With SOGGA, we obtain for Zn3Au2Rh in P4/mmm, no. 123 a computed E_gap of 0.0 eV.

Calculations on ordered Zn0.5Cd0.5O in P4/mmm, no. 123 (ε = +3.6% along [001], all other strain components zero) with GGA-PBEsol yield a computed E_gap of 0.0 eV.

With LDA (VWN), we obtain for GaIn2Te2Se in P-3m1, no. 164 a computed E_gap of 0.0 eV.

Calculations on ordered Ga2.5Al0.5NP2 in P3m1, no. 156 (in the Ga5AlN2As4 lattice) with GGA-PBEsol yield a computed E_gap of 0.0 eV.

Measurements on unstrained BN (hexagonal, P63/mmc) find a band gap of 5.97 eV (bulk). With GW (G₀W₀@r²SCAN), we obtain for h-BN in P63/mmc (+2.4% shear strain between [11-20] and [0001]) a computed E_gap of 6.0 eV.

Calculations on Fe5Al4Si in P4/mmm (-1.5% biaxial strain in the (110) plane) with HSE (remark: doubtful: it relaxed to a cell whose proportions differ from the given one's by over 8%) yield a computed E_gap of 0.0 eV.

With GGA-PBEsol, we obtain for CuAl5 in P-3m1 (on the lattice of AgAl5) a computed E_gap of 0.0 eV.

With HSE, we obtain for ordered Hg0.2Cd0.8Se0.2Te0.8 in R3m, no. 160 a computed E_gap of 0.8 eV.

Calculations on Cs2SrZn2Se3S in Cm with HSE yield a computed E_gap of 2.8 eV.

Calculations on Te2P2Se in R-3m, no. 166 (in the Te2As2Se lattice) with r²SCANh yield a computed E_gap of 0.5 eV.

Calculations on Au2SnSb2 in R-3m with HSE yield a computed E_gap of 0.0 eV.

With HSEsol, we obtain for Ag3NaRb2Cs2S4 in Fmm2, no. 42 a computed E_gap of 2.0 eV.

Calculations on IrCaAs in P-6m2, no. 187 with HSE yield a computed E_gap of 0.0 eV.

With MGGAC, we obtain for BIn3N3P in Amm2, no. 38 a computed E_gap of 0.0 eV.

Calculations on MgZrSe2 in P63/mmc with HSE yield a computed E_gap of 0.7 eV.

Experimentally, unstrained ZnO (hexagonal) has a band gap of 3.44 eV (direct, at low temperature). With PBEsol+D3(BJ), we obtain for ZnO in R3m (+3% uniaxial strain along [0001]) a computed E_gap of 0.8 eV.

With DD-RSH-CAM, we obtain for ordered Cs1.5K0.5LiP in Pm, no. 6 ([001], [010] shear strain component = +3.38%) a computed E_gap of 2.0 eV.

Calculations on Sb2OSSe in C2/m, no. 12 with DD-r²SCANH yield a computed E_gap of 1.7 eV.

With HSE, we obtain for Sr2CuPbTe4 in P2/m a computed E_gap of 0.0 eV.

Calculations on Sc4Ba3O9 in R-3, no. 148 ((11-20) biaxial strain, ε = +3%) with HSE yield a computed E_gap of 4.9 eV.

With vdW-DF-C09, we obtain for Al3IrLa in I4mm, no. 107 a computed E_gap of 0.0 eV.

Measurements on MoC (NaCl type, Fm-3m) find a band gap of 0 eV (a metal, no gap). With r²SCAN-L, we obtain for TiP-type MoC a computed E_gap of 0.0 eV.

With HSE, we obtain for ordered SrZn1.5Cd0.5O3 in C2, no. 5 a computed E_gap of 2.5 eV.

With M06-2X, we obtain for ZnSnF6 in R-3 a computed E_gap of 8.0 eV.

Calculations on PtRbCsH2 in R3m, no. 160 with GGA-PBEsol yield a computed E_gap of 2.4 eV.

As measured, BiSeI (Pnma) has an optical gap of 1.28 eV (optical absorption). Calculations on BiSeI in Cmc2_1, no. 36 with r²SCAN+D3(BJ) yield a computed E_gap of 1.8 eV.

Calculations on Mg2SrSe3 in Immm, no. 71 with DD-r²SCANH yield a computed E_gap of 3.4 eV.

With GGA-PBEsol, we obtain for NbVCN in R-3m, no. 166 a computed E_gap of 0.0 eV.

Calculations on SnHf2S2Se4 in P3m1, no. 156 (under uniaxial strain of -2% in the [11-20] direction) with HSE06+D3(BJ) yield a computed E_gap of 0.7 eV.

With HSE, we obtain for SnPb2MgS4 in C2/m, no. 12 (P = 3 GPa) a computed E_gap of 0.7 eV.

With HSE, we obtain for PdMoV2 in P4/nmm, no. 129 a computed E_gap of 0.0 eV.

With HSE, we obtain for Lu4S3O4 in Amm2 (on the lattice of Y4S3O4) a computed E_gap of 2.9 eV.